r²SCAN+U run on CuZn2Ta2O8 (C2/c, #15) finished: Ta–O nearest-neighbor distance = 1.85 Å, Cu–O nearest-neighbor distance = 1.92 Å, Zn–O nearest-neighbor distance = 1.95 Å